Simulation summary

Task: estimate the PET-OMat-S (machine-learned potential) result for a (110) slab of L21 Pd₂SnY (7.1 Å thick).
Answer: specific surface energy 0.93 J/m2

Task: estimate the PBEsol result for a (100) slab of tetragonal V-Cr compound VCr₈ in #139 (4.2 Å thick) (remark: doubtful: the cells may be in different spin or electronic states, so their differences needn't come from the stated change).
Answer: specific surface energy 3.88 J/m2

Task: estimate the PBEsol result for a (112̄0) slab of rhombohedral Mn-Fe-Ni compound MnFeNi₂ in #160 (4.9 Å thick) (remark: doubtful).
Answer: specific surface energy 2.83 J/m2

Task: estimate the r2SCAN result for a (110) slab of cubic Mg-Hf-Zn compound MgHfZn₂ in #225 (6.9 Å thick).
Answer: specific surface energy 1.39 J/m2

Task: estimate the PET-MAD-S 1.6 (machine-learned potential) result for a (100) slab of orthorhombic francium gold selenide (FrAuSe) in #63 (10.9 Å thick).
Answer: specific surface energy 0.20 J/m2

Q: What does PBEsol give for a (110) slab of orthorhombic scandium copper selenide (Sc₂CuSe) in #63 (10.8 Å thick)?
A: The specific surface energy is 1.39 J/m2.

Task: estimate the HSE06 result for a (112̄0) slab of trigonal La-Co-Pd compound La₆Co₂Pd in #162 (10.4 Å thick) (remark: doubtful: it includes the strain energy of another functional's geometry).
Answer: specific surface energy 0.78 J/m2

Task: estimate the HSE06 result for the (110) surface of rutile VO2 in P42/mnm (9.6 Å film) (remark: doubtful: it includes the strain energy of another functional's geometry).
Answer: specific surface energy 0.37 J/m2

Q: What does optPBE-vdW give for the (110) surface of MgTi2Mo in P4/mmm (6.8 Å film)?
A: The specific surface energy is 1.81 J/m2.

Q: What does r2SCAN+rVV10 give for a (001) slab of tetragonal barium indium oxide (Ba₄InO) in #88 (9.0 Å thick)?
A: The specific surface energy is 0.43 J/m2.

Task: estimate the PBEsol result for a (100) slab of orthorhombic tantalum aluminum boride (TaAlB) in #63 (4.9 Å thick).
Answer: specific surface energy 3.00 J/m2

Q: What does PET-MAD-S 1.6 (machine-learned potential) give for a (010) slab of orthorhombic Y-Pd-Au-Al compound Y₂PdAuAl₄ in #38 (4.3 Å thick)?
A: The specific surface energy is 1.46 J/m2.